First-principles data

- La2CoMnO6 (R-3): r2SCAN+rVV10 electronic DOS in a window of about ±0.2 eV centered on the Fermi energy 0.441 states/eV per atom, spin polarisation in the vicinity of the Fermi level -100 %, maximum site-projected spin moment 2.751 μ_B
- Bi₂Ni₃Te₂ (C2/m, No. 12), (001) face, 11.5 Å film: GGA-PBEsol electronic DOS in a window of about ±0.2 eV centered on the Fermi energy 0.621 states/eV per atom
- PtAgCu2 (P4/mmm), (110) surface, 5.9 Å film: rev-vdW-DF2 (remark: doubtful) electronic DOS in a window of about ±0.2 eV centered on the Fermi energy 0.403 states/eV per atom
- Cu₅Ni₂Pt (I4/mmm, No. 139), (100) face, 5.4 Å film: HISS electronic DOS in a window of about ±0.2 eV centered on the Fermi energy 0.223 states/eV per atom, spin polarisation in the vicinity of the Fermi level 11.77 %, maximum site-projected spin moment 1.047 μ_B
- CuRuO₄ (P2₁/c, No. 14), (010) face, 8.7 Å film: GGA-PBEsol electronic DOS in a window of about ±0.2 eV centered on the Fermi energy 0.563 states/eV per atom
- PtMo₂Nb (Ama2, No. 40), (110) face, 10.2 Å film: HSE electronic DOS in a window of about ±0.2 eV centered on the Fermi energy 0.670 states/eV per atom
- Ga₂RuSc₆ (P6̄2m, No. 189): r2SCAN+SOC electronic DOS in a window of about ±0.2 eV centered on the Fermi energy 0.913 states/eV per atom
- MoTi₅ (P1̄, No. 2), (001) face, 6.6 Å film: optPBE-vdW electronic DOS in a window of about ±0.2 eV centered on the Fermi energy 1.936 states/eV per atom
- Pd₂PtHf (I4/mmm, No. 139), (100) face, 9.9 Å film: r2SCAN+D3(BJ) electronic DOS in a window of about ±0.2 eV centered on the Fermi energy 0.346 states/eV per atom
- PdSrSi (P2₁3, No. 198), (001) face, 13.0 Å film: GGA-PBEsol electronic DOS in a window of about ±0.2 eV centered on the Fermi energy 0.503 states/eV per atom
- LuB2C (Pbam), (010) surface, 13.5 Å film: SG4 electronic DOS in a window of about ±0.2 eV centered on the Fermi energy 0.252 states/eV per atom
- InNbS₂, slab model of the (112̄0) surface, about 8 Å thick, with Ta for the outermost Nb: r²SCAN (remark: doubtful) electronic DOS in a window of about ±0.2 eV centered on the Fermi energy 0.514 states/eV per atom
- VSn2 (P6222), (0001) surface, 4.9 Å film: HSE12 (remark: doubtful) electronic DOS in a window of about ±0.2 eV centered on the Fermi energy 0.391 states/eV per atom
- Al₃PdSc₃Si₂ (P6̄2m, No. 189): MS0 electronic DOS in a window of about ±0.2 eV centered on the Fermi energy 0.376 states/eV per atom
- Zn₄Cu₂La (I4/mmm, No. 139), (101) face, 12.1 Å film: r²SCAN electronic DOS in a window of about ±0.2 eV centered on the Fermi energy 0.470 states/eV per atom
- VW2Si6 (Immm), (010) surface, 15.6 Å film: GGA-PBEsol electronic DOS in a window of about ±0.2 eV centered on the Fermi energy 0.547 states/eV per atom